{"formula": "tetragonal BaPd₂P₂", "sg": "P4/mmm, no. 123", "xc": "LDA", "density of states within about 0.2 eV of the Fermi level [states/eV per atom]": 0.396}
{"formula": "Co3Ag2Ru3", "sg": "P3m1", "case": "on the lattice of Co3Ag2Cu3", "xc": "r2SCAN+rVV10", "density of states within about 0.2 eV of the Fermi level [states/eV per atom]": 0.845, "spin polarisation near the Fermi level [%]": -1.71, "largest spin moment on one atom [μB]": 2.027}
{"formula": "hexagonal Mg₂Al", "sg": "P6₃/mmc, no. 194", "xc": "LDA", "density of states within about 0.2 eV of the Fermi level [states/eV per atom]": 0.395}
{"formula": "Mo8CrW", "sg": "P-1", "xc": "BEEF-vdW", "density of states within about 0.2 eV of the Fermi level [states/eV per atom]": 0.680}
{"formula": "TaCu2Al", "sg": "P4/mmm", "xc": "PBEsol", "density of states within about 0.2 eV of the Fermi level [states/eV per atom]": 0.698, "mean Fermi velocity [10⁵ m/s]": 3.540, "shear modulus (Hill average) [GPa]": 71.66, "Young's modulus (Hill average) [GPa]": 188.2, "elastic constant C11 [GPa]": 227.7, "elastic constant C12 [GPa]": 135.8}
{"formula": "WRu2Ni", "sg": "P4/mmm", "case": "+2% uniaxial strain along [001]", "xc": "r2SCAN+rVV10", "density of states within about 0.2 eV of the Fermi level [states/eV per atom]": 0.534, "mean Fermi velocity [10⁵ m/s]": 4.941, "energy relative to the unstrained cell [meV/atom]": 4.036, "uniaxial stress, positive in tension [GPa]": 5.047}
{"formula": "hexagonal CaNi₂Ga", "sg": "P6₃/mmc, no. 194", "xc": "HSE06", "density of states within about 0.2 eV of the Fermi level [states/eV per atom]": 0.399}
{"formula": "tetragonal TaMo₈", "sg": "I4/mmm, no. 139", "case": "at 1.5 gigapascals", "xc": "LAK", "density of states within about 0.2 eV of the Fermi level [states/eV per atom]": 0.461}
{"formula": "tetragonal CaRhGeSi₂", "sg": "I4mm, no. 107", "case": "constrained to the SrRhGeSi₂ lattice", "xc": "LDA", "density of states within about 0.2 eV of the Fermi level [states/eV per atom]": 0.391}
{"formula": "CsWBr6", "sg": "R-3m", "case": "+3% biaxial strain in the (0001) plane", "xc": "mBEEF", "density of states within about 0.2 eV of the Fermi level [states/eV per atom]": 1.536, "energy relative to the unstrained cell [meV/atom]": 3.297, "mean in-plane stress, positive in tension [GPa]": 0.503}
{"formula": "hexagonal SrCuBi", "sg": "P6̄m2, no. 187", "xc": "LDA", "density of states within about 0.2 eV of the Fermi level [states/eV per atom]": 0.268, "mean Fermi velocity [10⁵ m/s]": 3.845}
{"formula": "tetragonal BaSr₃Zn₂", "sg": "P4mm, no. 99", "xc": "BEEF-vdW", "density of states within about 0.2 eV of the Fermi level [states/eV per atom]": 0.903}
{"formula": "tetragonal NbSiP", "sg": "P4/nmm, no. 129", "case": "[001]–[110] shear strain: +1.5%", "xc": "TPSS", "density of states within about 0.2 eV of the Fermi level [states/eV per atom]": 0.212, "energy relative to the unstrained cell [meV/atom]": 0.259, "shear stress [GPa]": 0.569}
{"formula": "NiAl4", "sg": "R-3m", "case": "on the lattice of AgAl4", "xc": "AM05", "density of states within about 0.2 eV of the Fermi level [states/eV per atom]": 0.421}
{"formula": "TiV4W", "sg": "F-43m", "xc": "HSE06", "density of states within about 0.2 eV of the Fermi level [states/eV per atom]": 1.290}
{"formula": "monoclinic Sc₂VC₂", "sg": "C2/c, no. 15", "xc": "optB86b-vdW", "density of states within about 0.2 eV of the Fermi level [states/eV per atom]": 0.556}